DFT-r2SCAN gives LaAuN (P4/nmm) an a of 3.675 Å, a unit-cell parameter c of 8.162 Å, a density ρ of 10.54 g cm⁻³ and a mean nearest-neighbour distance of 2.379 Å. DFT-HSE06 predicts that ordered Cs0.25Rb0.5K0.25H (P4/mmm) has an a of 6.072 Å, a unit-cell parameter c of 6.064 Å, a density ρ of 2.577 g cm⁻³, a mean nearest-neighbour distance of 3.032 Å, a shortest H–X distance (X in the first shell) of 3.032 Å and a longest H bond length in the first coordination shell of 3.036 Å. DFT-HSE06 predicts that InGa2Al3As6 (P3m1) (biaxial ε∥ = +3%, (0001) plane) has an a of 4.178 Å, a unit-cell parameter c of 19.82 Å, a density ρ of 4.349 g cm⁻³, a mean nearest-neighbour distance of 2.490 Å, a shortest Ga–X distance (X in the first shell) of 2.480 Å and a longest Ga bond length in the first coordination shell of 2.535 Å. DFT-r2SCAN gives CdHgTe2 (R3m) an a of 4.645 Å, a unit-cell parameter c of 45.44 Å, a density ρ of 6.668 g cm⁻³ and a mean nearest-neighbour distance of 2.841 Å.